Compound; Symmetry; Case; lab value; Functional; Result
Ga2PAs; P21/m; (010) surface, 5.9 Å film; bulk GaP0.5As0.5 (alloy, F-43m): band gap = 2.05 eV; MS-B86bl; calculated band gap 0.19 eV
Pt2Co3Cu3; C222; -; -; EAM (force field); "shear modulus (Hill average) 54.91 GPa; Young's modulus (Hill average) 149.3 GPa; highest zone-centre vibration of the computed cell 277.6 cm⁻¹; Poisson's ratio (Hill average) 0.359; longitudinal speed of sound in a polycrystal 4.345 km/s; transverse speed of sound in a polycrystal 2.036 km/s"